First-principles data

formula	symmetry	functional	remark	enthalpy of formation [eV per atom]
ordered Cd0.25Hg0.5Zn0.25S	Amm2, #38	DFT (PBEsol)	-	-0.45
Ca2MgO3	P-3m1, #164	RPA@r²SCAN	-	-3.10
NbIr2	I4/mmm, #139	HSE06 hybrid DFT	doubtful: it includes the strain energy of another functional's geometry	-0.25
ordered Ti2Ga0.5In0.5	P-6m2, #187	DFT (PBEsol)	-	-0.28
H2AlI5	P1	rVV10	-	-0.60
MgSn2ZnTe4	C2/m	r2SCAN meta-GGA	-	-0.40
BaCa3Pd	I4mm	DFT (PBEsol)	-	-0.28
BaYSb	P4/nmm, #129	PET-OMat-S (machine-learned potential)	-	-0.79
Cd3Zn3SeOTe4	Cm, #8	r²SCAN+D3(BJ)	doubtful: it includes the strain energy of another functional's geometry	-0.53
SrAu2O2	I41/amd	r2SCAN meta-GGA	-	-1.23
Sr3Ag2Sn2P4	P-3m1, #164	rMS-RPBEl	doubtful: it includes the strain energy of another functional's geometry	-0.45
HfVO4	I41md, #109	DFT-LDA	doubtful: it includes the strain energy of another functional's geometry	-3.22
MgLaYAl	F-43m, #216	r²SCAN-L	-	-0.30
InGa2TeSSe	Cm, #8	r²SCAN+D3(BJ)	-	-0.58
Sc2NiAs	Amm2, #38	AM05	-	-0.92
InScGaY2N5	Cm, #8	r²SCAN+D3(BJ)	-	-1.16